Calculated properties

[DFT (r2SCAN)] Sc6NiRu5 in Immm: modulus of elasticity in shear = 61.1 GPa, elastic modulus (E) = 161 GPa, Poisson coefficient = 0.32, ρ = 7.14 g/cm3, incompressibility K = 145 GPa, elastic anisotropy (universal index) = 0.40
[DFT (r2SCAN)] As1 La2 Rh3 in R-3m, rhombohedral: ΔEf = -0.9 eV atom⁻¹
[r²SCAN+rVV10] Ag2InSnSe4 in Pmn21: average Bader volume per Ag atom = 23.9 Å³, average Bader volume per In atom = 21.6 Å³, average Bader volume per Sn atom = 25.1 Å³, average Bader volume per Se atom = 32.5 Å³
[DFT (r2SCAN)] Mg3Ir2Ga in Fd-3m: shortest Ir–Ga distance = 2.58 Å, shortest Mg–Ir distance = 2.72 Å
[DFT (r2SCAN)] Eu1 F1 Mo1 O4 in P2_1/c, monoclinic: Mo-site Vzz = 5.15 ×10²¹ V/m², EFG asymmetry parameter η at the Mo site = 0.74, magnitude of CQ(Mo) = 2.74 MHz, highest zero-field quadrupole resonance frequency of the Mo nuclei = 0.757 MHz, F-site Vzz = 2.18 ×10²¹ V/m², EFG asymmetry parameter η at the F site = 0.94
[DFT (r2SCAN)] Ir1 Sc1 Ti1 Zn1 in F-43m, cubic: ε1 at 633 nm = -0.21, imaginary permittivity ε″ at 633 nm = 14
[DFT (r2SCAN)] Al1 Pd4 Y5 in P4/mmm, tetragonal: ΔEf = -0.8 eV atom⁻¹
[DFT (r2SCAN)] Cu1 Si1 Y1 in I4_1md, tetragonal: spectral width of the indefinite-permittivity range = 0.00 eV, mean interband ε″ (800–2500 nm) = 28